Simulation summary

Task: estimate the r²SCAN result for the neutral Ca vacancy (V_Ca) in tetragonal Ca2Pt3AgGe4 in P-4m2 (30-atom supercell).
Answer: mean outward shift of the defect site's first shell of neighbours -0.014 Å and largest shift of a host atom 0.060 Å

Task: estimate the r²SCAN result for Al replacing Pt (Al_Pt) (site 1 of 5) in tetragonal Pt12InSn3 in P4/mmm (sublattice concentration 1/24).
Answer: lattice constant a 4.043 Å, lattice constant c 15.92 Å, mean distance from the doped site to its 12 nearest neighbours 2.797 Å and change in volume per atom -0.011 %

Q: What does r²SCAN give for Rh replacing Ir (Rh_Ir) in tetragonal VIr (sublattice concentration 1/16) (remark: doubtful: the cell, or its vacuum, may be too small for this result)?
A: The mean distance from the doped site to its 12 nearest neighbours is 2.696 Å.

Task: estimate the HSE12 result for a slab model of the (110) surface of TaPt (t_film ≈ 9 Å, surface ∥ parent {11-22}_hex).
Answer: calculated band gap 0.00 eV

Q: What does HSE12 give for tetragonal MgCd4O5(0 0 1) surface in I4/m (t_film = 4.6 Å) (remark: doubtful: it includes the strain energy of another functional's geometry)?
A: The surface energy is 0.67 J/m².

Q: What does SevenNet-l3i5+D3(BJ) (machine-learned potential) give for Sn3S4Se2 in C2/m?
A: The lowest optical phonon at the zone centre (negative if imaginary) is 54.05 cm⁻¹.

Task: estimate the LDA result for neutral Sc on the Ir site (Sc_Ir) in B2 ScIr in Pm-3m (32-atom supercell).
Answer: net spin moment of the cell 0.003 μB and largest spin moment on one atom 0.000 μB

Task: estimate the SG4 result for the neutral Pb vacancy (V_Pb) in trigonal Ba3ScPb2O9 in P-3m1 (30-atom supercell) (remark: doubtful: the cell, or its vacuum, may be too small for this result).
Answer: density of states within about 0.4 eV of the Fermi level 0.563 states/eV per atom

Task: estimate the r²SCAN+D3(BJ) result for a 2D form of monoclinic Mg2NiBr6 in C2/m (1 layer thick).
Answer: energy of formation -1.50 eV per atom

Q: What does r²SCAN+rVV10 give for the (100) surface of InAlPAs in Pmn21 (10.2 Å film)?
A: The ionization potential is 5.61 eV.

Q: What does PBEsol+SOC give for monoclinic Li2B2Se3S in C2 (remark: doubtful: it includes the strain energy of another functional's geometry)?
A: The energy of mixing from LiBSe2 and LiBS2 in the I-42d structure is 1.353 meV/atom.

Task: estimate the PBEsol result for hexagonal ZrNi6Si4 in P-6m2 (remark: doubtful: the average over energy may be far from the value at the Fermi level itself, and can even change the other way).
Answer: density of states within about 0.4 eV of the Fermi level 0.499 states/eV per atom